Computed values

## Cu2Ga3Mg3 (Cmcm)
DFT (r2SCAN) results
copper electric field gradient (Vzz): 2.23 ×10²¹ V/m²
EFG asymmetry (Cu): 0.29
modulus of the copper nuclear quadrupole coupling e²Qq/h: 11.9 MHz
highest nuclear quadrupole resonance frequency of copper: 6.02 MHz